Calculated properties

Nitrogen-site tin (Sn(N)) in trigonal Nb2N (P-31m) (energetically preferred site among the inequivalent ones) was studied in DFT-r2SCAN (remark: not checked against measurements), where its solution energy (against bulk Sn and N2) equals 8.96 eV.